DFT results

| Formula | Symmetry | System | Functional | Remark | Result |
|---|---|---|---|---|---|
| Mg2AuIn | P4/mmm | Ge substituting for In, 1 in 8 | DFT-LDA | doubtful: it includes the strain energy of another functional's geometry | ΔE_sub 0.1 eV |
| Mg2ZrO4 | C2/m | (010) surface, 5.0 Å film | r2SCAN+rVV10 | - | EA 3.0 eV |
| gamma2-Mn5Al8 | #160 | - | HSE06 hybrid DFT | - | density of states within about 0.4 eV of the Fermi energy 0.366 states/eV per atom; spin polarization ratio near the Fermi energy -23.58 %; largest local spin magnetic moment μ_spin 3.659 μB |
| CuGa2AsS2 | I-4m2 | - | GAM | - | calculated highest occupied to lowest unoccupied eigenvalue gap 0.486 eV |
| Y2ScInN4 | Pmm2 | - | r2SCAN meta-GGA | - | atomic volume 13 Å3/atom |
| Cd3O2Cl2 | #14 | (001)-oriented surface, 8.9 Å film | DFT (PBEsol) | - | EA 4.8 eV |
| ScAuSn | #186 | (10-10)-oriented surface, 7.8 Å film | HSE06 hybrid DFT | - | calculated E_gap 0.0 eV |
| Ba2SO5 | #5 | - | r2SCAN meta-GGA | - | hole effective mass (harmonic mean over directions) 2.053 m₀ |
| BeZnTe2 | #156 | (11-20)-oriented surface, 8.2 Å film | HSE06 hybrid DFT | - | E_vac − E_VBM 5.9 eV |
| Nb2VNi | Ama2 | - | HSE06 hybrid DFT | - | formation energy per atom 0.0 eV per atom |
| CuSn2 | #62 | (100)-oriented surface, 5.3 Å film | HSE06 hybrid DFT | doubtful | density of states within about 0.2 eV of the Fermi energy 0.468 states/eV per atom |
| Au4In10Bi | #2 | neutral interstitial B, 30-atom cell | TASK | - | density of states within about 0.4 eV of the Fermi energy 0.318 states/eV per atom |
| Pt3Si | #12 | Pb-for-Si substitution, 1 in 8 | DFT (PBEsol) | - | density of states within about 0.4 eV of the Fermi energy 0.351 states/eV per atom |
| Ti6NiBi2 | #157 | - | HSEsol | - | density of states within about 0.4 eV of the Fermi energy 0.643 states/eV per atom |
| Ti5MnPt6 | #71 | (001)-oriented surface, 17.6 Å film | BEEF-vdW | - | density of states within about 0.2 eV of the Fermi energy 1.078 states/eV per atom; spin polarization ratio near the Fermi energy -5.04 %; largest local spin magnetic moment μ_spin 3.499 μB |
| CoAl2Si2 | #12 | (010)-oriented surface, 3.7 Å film | HISS | doubtful: it includes the strain energy of another functional's geometry | surface formation energy 1.6 J/m² |